{"compound": "orthorhombic NbS4W", "space_group": "Pmma", "system": "2D sheet, 1 layer", "method": "optB88-vdW", "density of states within about 0.2 eV of the Fermi level [states/eV per atom]": 0.490}
{"compound": "OsSb2", "system": "(100) slab, about 9 Å thick, with As for the outermost Sb", "method": "PBEsol", "density of states within about 0.2 eV of the Fermi level [states/eV per atom]": 0.589}
{"compound": "(0001) trigonal Nb2Ru9Ta surface", "space_group": "P-3m1", "system": "20.0 Å film", "method": "PBEsol", "density of states within about 0.2 eV of the Fermi level [states/eV per atom]": 1.086}
{"compound": "(1 0 0) monoclinic Ge2Si2TiZr surface", "space_group": "C2", "system": "6.6 Å film", "method": "PBEsol", "density of states within about 0.2 eV of the Fermi level [states/eV per atom]": 0.584}
{"compound": "La3Mg", "space_group": "Pm-3m", "method": "PBE", "density of states within about 0.2 eV of the Fermi level [states/eV per atom]": 1.287}
{"compound": "beta-BaZn2As2", "space_group": "I4/mmm", "method": "PBE", "remark": "doubtful", "density of states within about 0.2 eV of the Fermi level [states/eV per atom]": 0.038}
{"compound": "cubic NiO", "space_group": "Fm-3m", "method": "rev-vdW-DF2", "remark": "doubtful", "density of states within about 0.2 eV of the Fermi level [states/eV per atom]": 0.868, "mean Fermi velocity [10⁵ m/s]": 4.333}
{"compound": "(0 1 0) monoclinic Ag2InSn surface", "space_group": "P21/m", "system": "9.8 Å film", "method": "r2SCAN", "density of states within about 0.2 eV of the Fermi level [states/eV per atom]": 0.363}
{"compound": "(10-11) rhombohedral Ag surface", "space_group": "R-3m", "system": "12.3 Å film", "method": "r2SCAN", "density of states within about 0.2 eV of the Fermi level [states/eV per atom]": 0.272}
{"compound": "PtSn2", "system": "(111) slab, about 11 Å thick, with Ag for the outermost Sn", "method": "PBEsol", "density of states within about 0.2 eV of the Fermi level [states/eV per atom]": 0.385}
{"compound": "(0 1 0) cubic PdSe2 surface", "space_group": "Pa-3", "system": "6.3 Å film", "method": "PBE", "density of states within about 0.2 eV of the Fermi level [states/eV per atom]": 0.245}
{"compound": "orthorhombic C3Nb2Ta", "space_group": "Immm", "method": "rev-vdW-DF2", "density of states within about 0.2 eV of the Fermi level [states/eV per atom]": 0.325}
{"compound": "2H-S2Ta", "system": "2D sheet, 2 layers", "method": "r2SCAN+rVV10", "density of states within about 0.2 eV of the Fermi level [states/eV per atom]": 0.755}
{"compound": "RhPd", "space_group": "P4/mmm", "system": "(110) surface, 9.6 Å film", "method": "PBE", "density of states within about 0.2 eV of the Fermi level [states/eV per atom]": 1.835}
{"compound": "monoclinic GeSi3", "space_group": "C2", "method": "PBE", "density of states within about 0.2 eV of the Fermi level [states/eV per atom]": 0.101}
{"compound": "ferrite (Fe)", "method": "PBE", "density of states within about 0.2 eV of the Fermi level [states/eV per atom]": 0.962, "mean Fermi velocity [10⁵ m/s]": 3.936, "spin polarisation near the Fermi level [%]": 47.38, "largest spin moment on one atom [μB]": 2.232, "measured": "ordered moment = 2.18 μB (for Fe, spin moment, 3d plus 4s, neutron diffraction)"}
{"compound": "(0 0 1) alpha-MoSi2 surface", "space_group": "I4/mmm", "system": "15.6 Å film", "method": "LDA", "density of states within about 0.2 eV of the Fermi level [states/eV per atom]": 0.260}
{"compound": "ZrTe2", "space_group": "P-3m1", "system": "sheet, 2 layers", "method": "WC", "density of states within about 0.2 eV of the Fermi level [states/eV per atom]": 0.321}
{"compound": "CoFe", "system": "(110) slab, about 8 Å thick, with Al for the outermost Co", "method": "LDA", "density of states within about 0.2 eV of the Fermi level [states/eV per atom]": 0.946, "spin polarisation near the Fermi level [%]": -58.74, "largest spin moment on one atom [μB]": 2.659}
{"compound": "(0 0 1) tetragonal AgZr2 surface", "space_group": "I4/mmm", "system": "6.0 Å film", "method": "PBE", "density of states within about 0.2 eV of the Fermi level [states/eV per atom]": 1.701}
{"compound": "(0 0 1) orthorhombic Co2PtSi6 surface", "space_group": "Immm", "system": "5.7 Å film", "method": "PBEsol", "density of states within about 0.2 eV of the Fermi level [states/eV per atom]": 0.405}
{"compound": "(1 0 0) FeB-type HfSi surface", "system": "3.4 Å film", "method": "r2SCAN", "density of states within about 0.2 eV of the Fermi level [states/eV per atom]": 0.746}
{"compound": "B33 ZrNi", "space_group": "Cmcm", "system": "(001) surface, 6.1 Å film", "method": "PBE", "density of states within about 0.2 eV of the Fermi level [states/eV per atom]": 1.110}
{"compound": "rhombohedral Cu3InO2", "space_group": "R-3m", "method": "PBEsol", "remark": "doubtful", "density of states within about 0.2 eV of the Fermi level [states/eV per atom]": 0.087}
{"compound": "(1 0 0) tetragonal GaMnSn surface", "space_group": "P4/nmm", "system": "4.0 Å film", "method": "LDA", "density of states within about 0.2 eV of the Fermi level [states/eV per atom]": 0.663, "spin polarisation near the Fermi level [%]": -25.14, "largest spin moment on one atom [μB]": 2.645}
{"compound": "(0 1 0) FeB-type SiTi surface", "space_group": "Pnma", "system": "5.4 Å film", "method": "PBEsol", "density of states within about 0.2 eV of the Fermi level [states/eV per atom]": 0.614}
{"compound": "(0 1 0) monoclinic CrMoN4W2 surface", "space_group": "Cm", "system": "5.7 Å film", "method": "PBE", "remark": "doubtful", "density of states within about 0.2 eV of the Fermi level [states/eV per atom]": 0.478, "spin polarisation near the Fermi level [%]": -15.95, "largest spin moment on one atom [μB]": 1.311}
{"compound": "(11-20) rhombohedral IrPd surface", "space_group": "R-3m", "system": "9.5 Å film", "method": "r2SCAN", "density of states within about 0.2 eV of the Fermi level [states/eV per atom]": 1.495}
{"compound": "cubic Pd", "space_group": "Fm-3m", "method": "PBEsol", "density of states within about 0.2 eV of the Fermi level [states/eV per atom]": 2.134, "mean Fermi velocity [10⁵ m/s]": 2.932}
{"compound": "orthorhombic Si6Ta2W", "space_group": "C222", "method": "PBEsol", "density of states within about 0.2 eV of the Fermi level [states/eV per atom]": 0.289}
{"compound": "(0 1 0) orthorhombic AsNbPTa surface", "space_group": "Imm2", "system": "6.9 Å film", "method": "rev-vdW-DF2", "density of states within about 0.2 eV of the Fermi level [states/eV per atom]": 0.519}
{"compound": "trigonal Al2Co", "space_group": "P-3m1", "method": "PBEsol", "density of states within about 0.2 eV of the Fermi level [states/eV per atom]": 0.594, "mean Fermi velocity [10⁵ m/s]": 4.670, "spin polarisation near the Fermi level [%]": -7.12, "largest spin moment on one atom [μB]": 0.565}